Computed values

Task: estimate the HISS result for oxygen vacancy (V_O) close to the interface between amorphous ZrO2 and amorphous Al2O3 (interface 1, depth 0.1 Å into a-Al2O3, CN(Al) = 1, CN(Zr) = 2) (remark: one site in one model; the glass itself may hold the carrier; the defect moves or rebonds away from this site; a lower structure may be missing; the same calculation in HSE06 missed its lab check).
Answer: transition level above valence band of amorphous ZrO2 (+2/+1) 5.09 eV

Task: estimate the r2SCAN meta-GGA result for interstitial H near the interface of amorphous ZrO2 on amorphous SiO2 (4.6 Å into the amorphous ZrO2 from interface 1, bonded to 1 O at charge +1, bonded to 3 Zr at charge -1) (remark: one site in one model; one charge is only metastable; the H stays a proton, with its electrons on the stack's own atoms; the same calculation in HSE06 missed its lab check).
Answer: transition level above valence band of amorphous ZrO2 (+1/0) 5.22 eV